| formula | space group | case | functional | remark | result | experiment |
|---|---|---|---|---|---|---|
| Li<sub>3</sub>Bi | #225 | at 2 GPa | PBEsol | - | volume 17 Å³ per atom | - |
| Cd<sub>2</sub>AsF | #166 | at 10 GPa | MACE-MPA-0 (machine-learned potential) | doubtful: it relaxed to a cell whose proportions differ from the given one's by over 8% | volume 17 Å³ per atom | - |
| CuPt-ordered In2PAs | R3m | - | PBE+D3 | - | volume 28 Å³ per atom | - |
| Ca<sub>4</sub>AsBiO | #107 | - | LDA | - | hole mass (harmonic mean over directions) 0.258 m_e | - |
| bcc Pb | - | - | r2SCAN | doubtful | energy relative to the fcc structure 21.84 meV/atom | - |
| SnCdO<sub>2</sub> | #99 | - | vdW-DF2 | - | volume 20 Å³ per atom | - |
| Mn<sub>3</sub>NiAs | #123 | - | PBE | not the ground state; doubtful: it includes the strain energy of another functional's geometry | formation energy 0.7 eV per atom | - |
| GaBN<sub>2</sub> | #189 | - | HSE06@PBE | - | theoretical smallest direct gap 3.640 eV | - |
| RbTlCrF<sub>6</sub> | #74 | - | r2SCAN | - | net magnetic moment 0.3 μB per atom | - |
| orthorhombic CrB | - | - | rSCAN | - | theoretical band gap 0.0 eV | band gap = 0 eV (orthorhombic, Bf type, metallic, no gap) |
| NbW<sub>2</sub>MoS<sub>8</sub> | #156 | at 4 GPa | rev-vdW-DF2 | - | lattice constant a 3.171 Å; lattice constant c 23.53 Å; density 6.588 g/cm³; mean distance to the nearest neighbour 2.415 Å | - |
| MoTaSe<sub>4</sub> | #187 | - | rev-vdW-DF2 | - | density 7.706 g/cm³; mean distance to the nearest neighbour 2.573 Å; lattice constant a 3.377 Å; lattice constant c 12.93 Å; mean distance from the Ta site to its 6 nearest neighbours 2.592 Å | - |
| HfPdTe<sub>4</sub> | #10 | - | rev-vdW-DF2 | - | volume 28 Å³ per atom | - |
| HfCo<sub>5</sub>NiGe<sub>6</sub> | #35 | - | WC | doubtful: the result may owe much to the strain of another method's geometry | density of states within about 0.4 eV of the Fermi level 0.726 states/eV per atom; spin polarisation near the Fermi level 2.29 %; largest spin moment on one atom 0.210 μB | - |
| ordered SnSi<sub>2.5</sub>Ge<sub>2.5</sub>C | #160 | - | PBE | - | lattice constant a 3.847 Å; lattice constant c 66.87 Å; density 4.446 g/cm³; mean distance to the nearest neighbour 2.278 Å; shortest distance from Si to its first shell of neighbours 1.911 Å; longest distance from Si to its first shell of neighbours 2.420 Å | - |
| MnRu<sub>2</sub>Co | #156 | - | PBE | - | net magnetic moment 0.1 μB per atom | - |
| beta-Zn<sub>2</sub>V<sub>2</sub>O<sub>7</sub> | #12 | +2% biaxial strain in the (010) plane | PBEsol | - | energy relative to the unstrained cell 3.685 meV/atom; mean in-plane stress, positive in tension 2.744 GPa | - |
| LuCoMnO<sub>4</sub> | #160 | -1.5% biaxial strain in the (0001) plane | PBE | - | volume 12 Å³ per atom | - |
| trigonal Cd2AsBr | P3m1, no. 156 | - | PBE | - | formation energy -0.4 eV per atom | - |
| Li<sub>2</sub>Pd<sub>3</sub>SSe<sub>8</sub> | #166 | - | r2SCAN | - | density of states within about 0.4 eV of the Fermi level 0.455 states/eV per atom | - |
| BaTiO<sub>3</sub> | #38 | - | SevenNet-0 (machine-learned potential) | - | formation energy -3.1 eV per atom | BaTiO3 (P4mm): formation enthalpy = -1659.8 kJ/mol (298 K) |
| BaHfPCl | #160 | - | r²SCAN+rVV10 | - | density of states within about 0.2 eV of the Fermi level 0.293 states/eV per atom; mean Fermi velocity 3.030 10⁵ m/s | - |
| ordered Al<sub>0.75</sub>In<sub>0.25</sub>P | #215 | +0.5% biaxial strain in the (001) plane | PBE+D3 | - | hole mass (harmonic mean over directions) 0.350 m_e; energy relative to the unstrained cell 0.381 meV/atom; mean in-plane stress, positive in tension 0.563 GPa | - |
| ordered Cd<sub>0.25</sub>Zn<sub>0.75</sub>Se<sub>0.5</sub>Te<sub>0.5</sub> | #6 | +2.4% biaxial strain in the (001) plane, other dimensions held | PBEsol | doubtful | hole mass (harmonic mean over directions) 0.467 m_e | - |